Computed values

| Compound | Symmetry | System | Functional | Remark | Result |
|---|---|---|---|---|---|
| Ga$_{2}$TeSe$_{4}$ | I4/m, no. 87 | uniaxial strain ∥ [001]: +2%, transverse dimensions constant | CAM-B3LYP | - | calculated band gap 4.81 eV |
| LaTeF | P4/nmm | on the lattice of SmTeF | DFT-PBEsol | - | mean distance to the nearest neighbour 2.749 Å; mean distance from the La site to its 4 nearest neighbours 2.543 Å |
| TlMnF$_{6}$ | R$\bar{3}$, no. 148 | - | DFT-r2SCAN | without LO-TO splitting | top optical phonon 536 cm⁻¹ |
| W$_{3}$TaSi$_{8}$ | Cmmm, no. 65 | - | DFT (LDA) | doubtful: it includes the strain energy of another functional's geometry | energy of formation -0.45 eV per atom |
| zincblende SiGe | - | -1.2% [001] uniaxial strain | PBEsol0 | - | calculated smallest direct gap 3.319 eV |
| C6Al2Cl10N2S4 | P-1 | at 2 GPa | PET-OMAD-S+D3(BJ) (machine-learned potential) | - | lowest optical phonon at the zone centre (negative if imaginary) 35.12 cm⁻¹ |
| YSc$_{2}$Ge$_{4}$ | Immm, no. 71 | - | DFT-HSE06 | - | energy of formation -0.75 eV per atom |
| Al$_{2}$AsSb | R3m, no. 160 | - | DFT-HSE06 | - | calculated smallest direct gap 1.336 eV |
| InGa$_{3}$AsP$_{3}$ | Amm2, no. 38 | - | PET-OMat-S (machine-learned potential) | - | bulk modulus 65 GPa |
| CoGe$_{2}$ | C2/m, no. 12 | - | DFT-HSE06 | - | density of states within about 0.2 eV of the Fermi level 0.315 states/eV per atom |
| triclinic tetrathiafulvalene (C$_{6}$H$_{4}$S$_{4}$) | - | under 1 GPa pressure | PBEsol+D3(BJ) | - | calculated band gap 1.45 eV |
| Ga$_{3}$Al$_{2}$N$_{4}$P | R3m, no. 160 | -1.2% [0001] uniaxial strain | PET-OMAD-S (machine-learned potential) | - | energy relative to the unstrained cell 1.562 meV/atom; uniaxial stress, positive in tension -3.389 GPa |
| Ti$_{5}$Ta | P$\bar{6}$2m, no. 189 | +1.2% [0001] uniaxial strain | DFT-r2SCAN | - | density of states within about 0.2 eV of the Fermi level 1.355 states/eV per atom; energy relative to the unstrained cell 1.479 meV/atom; uniaxial stress, positive in tension 2.045 GPa |
| Sc4IrCu3 | P4/mmm | - | PBEsol+SOC | - | density of states within about 0.2 eV of the Fermi level 0.757 states/eV per atom |
| Rb$_{3}$NbSe$_{2}$Te$_{2}$ | Fmm2, no. 42 | - | DFT-r2SCAN | - | mean electron mass 1.02 electron masses |
| Zr$_{2}$Pt$_{2}$GaBi | I$\bar{4}$2d, no. 122 | +2% biaxial strain parallel to (110), zero out-of-plane strain | PET-OMAD-S (machine-learned potential) | - | energy relative to the unstrained cell 15.31 meV/atom; mean in-plane stress, positive in tension 5.537 GPa |
| Nb$_{7}$Ru | Im$\bar{3}$m, no. 229 | uniaxial strain ∥ [001]: +4.5%, transverse dimensions constant | HISS | - | calculated band gap 0.00 eV |
| Cd4PbTe5 | R-3m | at 1.5 GPa | DFT-r2SCAN | doubtful | density of states within about 0.2 eV of the Fermi level 0.220 states/eV per atom |
| VTi$_{5}$C$_{6}$ | C2/m, no. 12 | - | DFT-PBEsol | - | volume 9.7 Å³ per atom |
| Zr$_{6}$CN$_{4}$O | C2, no. 5 | - | r2SCAN+SOC | - | density of states within about 0.4 eV of the Fermi level 0.292 states/eV per atom |
| CuV$_{2}$O$_{6}$ | Amm2, no. 38 | - | MACE-MPA-0+D3(BJ) (machine-learned potential) | - | shear modulus (Hill average) 20.77 GPa; Young's modulus (Hill average) 55.84 GPa; Poisson's ratio (Hill average) 0.344; longitudinal speed of sound in a polycrystal 5.203 km/s; transverse speed of sound in a polycrystal 2.536 km/s; elastic Debye temperature 344.4 K |
| CuAgSb$_{2}$Se$_{4}$ | Pmn2$_{1}$, no. 31 | - | DFT-HSE06 | - | calculated smallest direct gap 1.323 eV |
| Pd2BiTe | P-6m2 | -1.2% uniaxial strain along [1-100] | DFT-HSE06 | - | density of states within about 0.2 eV of the Fermi level 0.383 states/eV per atom; mean Fermi velocity 6.618 10⁵ m/s; energy relative to the unstrained cell 0.413 meV/atom; uniaxial stress, positive in tension -0.597 GPa |
| SnGe$_{2}$SiS$_{8}$ | P$\bar{4}$, no. 81 | - | DFT-PBEsol | - | onset of strong absorption (10 per μm) 2.692 eV; reflectance at 589 nm 24.79 %; refractive index at 589 nm 2.984; extinction coefficient at 589 nm 0.000; refractive index at 193 nm 2.211; extinction coefficient at 193 nm 1.816 |
| Cu$_{2}$CrSiSe$_{4}$ | Pmn2$_{1}$, no. 31 | biaxial ε$_{∥}$ = +1.2%, (100) plane | PET-OMat-S (machine-learned potential) | - | volume 22.3 Å³ per atom |
| WPd2NiGe2 | P-4m2 | - | AM05 | - | calculated band gap 0.00 eV |
| Ag$_{5}$BiO$_{5}$ | C2/m, no. 12 | biaxial ε$_{∥}$ = -0.8%, (001) plane | DFT-PBEsol | - | density of states within about 0.4 eV of the Fermi level 0.324 states/eV per atom; energy relative to the unstrained cell 0.635 meV/atom; mean in-plane stress, positive in tension -0.886 GPa |
| LuMn$_{2}$Sn$_{2}$ | I4/mmm, no. 139 | biaxial ε$_{∥}$ = -4.5%, (100) plane | rev-vdW-DF2 | not the ground state | net moment 0.00 μB per atom |
| Ag$_{3}$AsSSe$_{3}$ | Cm, no. 8 | - | PET-OMat-S (machine-learned potential) | - | volume 25.8 Å³ per atom |
| Cd$_{4}$S$_{2}$SeTe | P$\bar{4}$m2, no. 115 | - | PET-OMAD-S (machine-learned potential) | - | energy of formation -0.53 eV per atom |
| ZrNbNi$_{2}$Ge$_{2}$ | Pmn2$_{1}$, no. 31 | - | DFT-r2SCAN | - | volume 14.8 Å³ per atom |
| rock-salt CdTe | Fm-3m | - | LAK | - | density of states within about 0.2 eV of the Fermi level 0.431 states/eV per atom; mean Fermi velocity 4.475 10⁵ m/s |